Calculated properties

Formula	Symmetry	System	Method	Remark	Result
monoclinic hafnia	P21/c	pair made of Hf-site Sn and Hf-site Al, charge 0, spin 1/2, about C1 symmetry, nucleus: Sn with 7 O at 2.03 to 2.37 Å, part of the defect, 2.28 Å from the atom with the most spin	r2SCAN on HSE06 geometries	a lower, rearranged state exists; the isotropic part lacks core polarization	isotropic ¹¹⁹Sn hyperfine coupling a 85.6 MHz; axial ¹¹⁹Sn hyperfine coupling b (A∥ = a + 2b) 4.14 MHz
α-cristobalite SiO2(101) with a single-silanol density of 4.9 nm⁻²	-	reaction OH* + AcOH → OAc* + H2O (surface group's replacement), 1.63 nm² cell	RPBE//r2SCAN+rVV10	not checked against measurements	adsorption energy before reaction (negative if bound) -0.30 eV; reaction energy (from the separated reactants to the separated products) 0.25 eV; reaction energy (from the separated reactants to the adsorbed products, before desorption) 0.14 eV; desorption energy of the gaseous product 0.11 eV